Calculated properties

At the DFT (r2SCAN) level, KBi3O4Cl2 (Cmcm, no. 63) shows a splitting of the top two valence bands of 0.00 eV.
At the DFT (r2SCAN) level, LaCo4Al (Cmmm) shows an electronic density of states at the Fermi level N(E_F) of 0.53 per eV per atom.